Calculated properties

DFT (LDA) predicts that TaMo [Fd-3m] (remark: doubtful) has a mean Fermi velocity ⟨v_F⟩ of 7.314 10⁵ m/s.